## Sc6BTe5 (space group C2/m)
DFT (r2SCAN) results
nearest-neighbour Sc–B distance: 2.40 Å
nearest-neighbour Sc–Te distance: 2.91 Å